## FeC$_4$PH$_{12}$Br$_4$ in F$\bar{4}$3m, no. 216
r2SCAN+rVV10 shifted to the HSE06 gap results
direct absorption edge (α = 10 μm⁻¹): 3.64 eV
589 nm absorption coefficient due to k-conserving transitions: 0.00 per μm
theoretical maximum power conversion efficiency of a 0.5 μm thick solar cell from direct absorption: 2.1 %

## MgS in Pm$\bar{3}$n, no. 223
r2SCAN+rVV10 shifted to the HSE06 gap results
direct absorption edge (α = 10 μm⁻¹): 5.65 eV
589 nm absorption coefficient due to k-conserving transitions: 0.00 per μm
theoretical maximum power conversion efficiency of a 0.5 μm thick solar cell from direct absorption: 0.0 %